Computed values

formula	symmetry	system	method	remark	result
tungsten(IV) selenide	-	In_W defect in a sheet, on 1 of 12 sublattice sites	r2SCAN+D3(BJ)	-	total magnetization of the cell 3 μB; maximum local spin moment 0.346 μB
rhombohedral Bi2 Cd1 O6 Pb1	R3	P_O defect (site 1 of 2), on 1 of 24 sublattice sites	r2SCAN+rVV10	-	total magnetization of the cell 1 μB; maximum local spin moment 0.309 μB
HP2-silicon(IV) sulfide	-	Cu_Si defect (site 2 of 3), on 1 of 12 sublattice sites	BLYP+D3	doubtful	total magnetization of the cell 0.110 μB; maximum local spin moment 0.032 μB
trigonal C8 Si5 Zr3	P3m1	As_C defect (site 5 of 8), on 1 of 24 sublattice sites	TASK	-	total magnetization of the cell 1.006 μB; maximum local spin moment 0.268 μB
Cs2TiSb2	Ibam	neutral Sb vacancy, 30-atom cell	PBEsol	-	total magnetization of the cell 3 μB; maximum local spin moment 1.016 μB
kagome-staircase nickel orthovanadate	-	Co_V defect, on 1 of 4 sublattice sites	PBEsol	doubtful	total magnetization of the cell 6.023 μB; maximum local spin moment 2.396 μB
orthorhombic Cu1 In1 S3 Sr1	Cmcm	N_S defect (6-fold site), on 1 of 18 sublattice sites	PBEsol	doubtful	total magnetization of the cell 0.278 μB; maximum local spin moment 0.031 μB
trigonal Ag2 Ga1 In1 O4	P-3m1	P_O defect (next to 1 Ag and 3 Ga), on 1 of 16 sublattice sites	GAM	-	total magnetization of the cell 1 μB; maximum local spin moment 0.268 μB
IrNi5	P-62m	neutral Ni-on-Ir antisite, 36-atom cell	PBEsol	doubtful	total magnetization of the cell 23.68 μB
monoclinic F4 Mg1 O4 V3	Pm	neutral Vac_O defect (site 3 of 4), simulation box of 24 atoms	r2SCAN	-	total magnetization of the cell 12 μB; maximum local spin moment 2.090 μB
monoclinic O5 Si1 W1	C2/c	vanadium substitutional on silicon, on 1 of 4 sublattice sites	PBEsol	-	total magnetization of the cell 0.999 μB; maximum local spin moment 0.212 μB
tetragonal hafnium germanate	I4₁/amd	neutral Hᵢ defect, simulation box of 36 atoms	r2SCAN+rVV10	-	total magnetization of the cell 1 μB; maximum local spin moment 0.162 μB
Mg3Ga2Si3N8	P-4	neutral Mg vacancy (site 2 of 2), 32-atom cell	optPBE-vdW	-	total magnetization of the cell 2 μB; maximum local spin moment 0.318 μB
tetragonal copper zinc tin sulphide	I-42m	Ti_Cu defect, on 1 of 8 sublattice sites	BEEF-vdW	doubtful: the moment doesn't fit the electron count, so bands are partly filled on this k-mesh	total magnetization of the cell 1.535 μB; maximum local spin moment 1.161 μB
hexagonal chromium diboride	P6₃/mmc	neutral V_B defect (site 3 of 3), simulation box of 48 atoms	PBEsol	doubtful	total magnetization of the cell 1.407 μB
tetragonal zirconium(IV) silicate	I4₁/amd	Rh_Si defect, on 1 of 6 sublattice sites	TM	-	total magnetization of the cell 1 μB; maximum local spin moment 0.574 μB
rhombohedral F6 Ga1 Tl1	R-3	Ge_Tl defect, on 1 of 4 sublattice sites	r2SCAN	doubtful	total magnetization of the cell 0.407 μB; maximum local spin moment 0.035 μB
tetragonal Br4 In1 K3	I4/mmm	neutral V_In defect, simulation box of 32 atoms	r2SCAN+D3(BJ)-ATM	-	total magnetization of the cell 1 μB; maximum local spin moment 0.390 μB
orthorhombic Cs1 F1 H2 Na2	Immm	neutral V_Na defect, simulation box of 30 atoms	PBEsol	doubtful: the moment doesn't fit the electron count, so bands are partly filled on this k-mesh	total magnetization of the cell 0.553 μB; maximum local spin moment 0.064 μB
monoclinic Hf2 S10 Ti1 Zr2	Cm	neutral V_S defect (site 10 of 10), simulation box of 30 atoms	rev-vdW-DF2	doubtful: the moment doesn't fit the electron count, so bands are partly filled on this k-mesh	total magnetization of the cell 1.201 μB; maximum local spin moment 0.350 μB
chalcopyrite-type zinc silicon diphosphide	-	Pt_Zn defect, doped with 25% platinum	DSH	doubtful	total magnetization of the cell 0.000 μB
K2MgC2O6	R-3m	neutral C vacancy, 44-atom cell	r2SCAN+D4	-	total magnetization of the cell 4 μB; maximum local spin moment 1.218 μB
orthorhombic Ag1 Cd2 Ga1 S4	Pmn2₁	Pb_Ga defect, on 1 of 4 sublattice sites	r2SCAN+rVV10	-	total magnetization of the cell 1 μB; maximum local spin moment 0.173 μB
c-trihafnium tetranitride	-	Cr_Hf defect, on 1 of 12 sublattice sites	TM	-	total magnetization of the cell 2 μB; maximum local spin moment 1.999 μB
tetragonal Cu2 La1 Mg6	P4/mmm	Mn_Cu defect, doped with 12.5% manganese	r2SCAN+rVV10	-	total magnetization of the cell 3.51 μB; maximum local spin moment 4.040 μB
Sc7CoBr12	R-3	Se substituting for Br (site 1 of 2), 4.17% Se	LDA	-	total magnetization of the cell 0.972 μB; maximum local spin moment 0.171 μB
rhombohedral O2 Sc1 Y1	R-3m	Bi_Sc defect, on 1 of 7 sublattice sites	SCAN0	doubtful: the moment doesn't fit the electron count, so bands are partly filled on this k-mesh	total magnetization of the cell 1 μB; maximum local spin moment 0.083 μB
triclinic Br2 Cl2 Mn1	P-1	Bi_Mn defect, on 1 of 6 sublattice sites	r2SCAN	-	total magnetization of the cell 14 μB; maximum local spin moment 3.068 μB
lithium niobate-type magnesium titanium trioxide	-	Au_Ti defect, on 1 of 8 sublattice sites	PBEsol+SOC	-	total magnetization of the cell 0.981 μB; maximum local spin moment 0.348 μB; largest orbital moment magnitude on any atom 0.103 μB
hexagonal Be1 S1 Te2 Zn2	P6₃mc	Cl_S defect, on 1 of 8 sublattice sites	PBEsol	doubtful: the moment doesn't fit the electron count, so bands are partly filled on this k-mesh	total magnetization of the cell 0.555 μB; maximum local spin moment 0.029 μB
monoclinic Br6 Tl2 Zr1	C2/m	Cd_Tl defect, on 1 of 8 sublattice sites	LDA	-	total magnetization of the cell 1 μB; maximum local spin moment 0.624 μB
cubic C6 Cs2 Fe1 Mg1 N6	Fm-3m	neutral V_N defect, simulation box of 32 atoms	WC	-	total magnetization of the cell 1 μB; maximum local spin moment 0.764 μB